According to r2SCAN, Ti$_{6}$Pt$_{7}$Ge$_{7}$ (space group R3, No. 146) has a volume of 18.2 Å³ per atom. According to r²SCAN+U, CeRhO3 (space group Pnma) has a density of 7.84 g/cm³, an energy above competing phases of 112 meV/atom and a states at Fermi level of 0.50 per eV per atom. At the r2SCAN level, the Cu$_{3}$AlSiSe$_{5}$ (010) surface (space group Cc, No. 9) shows an ionization potential of 4.85 eV. At the r2SCAN level, ZnFeSi$_{2}$N$_{4}$ (space group P2$_{1}$, No. 4) shows a density of 4.69 g/cm³, an energy above competing phases of 48 meV/atom and a cohesive energy of 5.16 eV/atom. At the r2SCAN level, TaMnGa$_{4}$Al$_{2}$ (space group P4/nmm, No. 129) shows a net magnetic moment of 0.00 μB per atom. According to HSE06, Ba$_{11}$SrLu$_{23}$AgO$_{48}$ (space group Pm, No. 6) has a computed band gap of 1.58 eV. At the the study of adsorption in HSE06+D4 (starting from r²SCAN's structures) level, the (100) surface of Zr7WN8 (space group Fm-3m) shows an adsorption energy of H by HSE06+D4 of -1.05 eV. According to r²SCAN+rVV10, CaCd$_{3}$S$_{4}$ (space group Pmn2$_{1}$, No. 31) has a volume of 26.3 Å³ per atom. According to r2SCAN, pyrochlore yttrium dititanate has a hole self-trapping energy of 0.41 eV and a depth of the self-trapped hole's level of 1.44 eV. At the r2SCAN level, ZnBeO2 (space group I-42d) shows a volume of 9.0 Å³ per atom. At the r²SCAN+rVV10 level, the Mg$_{3}$In$_{4}$ (010) surface (space group Cmmm, No. 65) shows a work function of 4.38 eV. According to r2SCAN, Ti$_{8}$IrPt$_{7}$Ge$_{8}$ (space group Pm, No. 6) has a shear modulus of 79 GPa and a Young's modulus of 209 GPa. At the HSE06 level, Ta3V3MoSe14 (space group R3) shows a computed least direct gap of 0.74 eV. According to r2SCAN, NaZn$_{6}$Mo$_{16}$TcO$_{56}$ (space group P1, No. 1) has a density of 3.36 g/cm³, an energy above competing phases of 72 meV/atom and a cohesive energy of 5.27 eV/atom. According to r²SCAN+rVV10, the AcCuAs$_{2}$ (103) surface (space group I4/mmm, No. 139) has a surface energy of 1.10 J/m². According to r2SCAN, La$_{2}$LuZr$_{4}$S$_{10}$ (space group Cm, No. 8) has a shear modulus of 46 GPa and a Young's modulus of 117 GPa. According to HSE06, Pd$_{8}$Au$_{7}$In$_{3}$ (space group Cmmm, No. 65) has a computed band gap of 0.00 eV. At the r2SCAN level, the Pb$_{3}$CdRu$_{4}$O$_{14}$ (20-1) surface (space group C2, No. 5) shows a surface energy of 0.94 J/m². According to r2SCAN, BiPtTe (space group P3m1) has a bulk modulus of 46 GPa. According to the study of doping limits (r²SCAN, against HSE06's band edges), Sn$_{2}$GeO$_{6}$ (space group Pbcn, No. 60) has a n-type doping limit below the conduction-band bottom of -1.98 eV and a p-type doping limit above the valence-band top of 1.24 eV. At the r²SCAN+rVV10 level, CdAl2SnAs4 (space group I-4) shows a volume of 25.1 Å³ per atom. According to HSE06, Mg$_{2}$TaN$_{3}$ (space group C2/m, No. 12) has a volume of 10.3 Å³ per atom. According to r²SCAN+rVV10, Cs$_{6}$AlSb$_{3}$ (space group P2$_{1}$/m, No. 11) has an energy of the cheapest swap of two unlike atoms of 2.01 eV. According to r2SCAN, the TiNiAl (103) surface (space group Imma, No. 74) has a work function of 4.28 eV.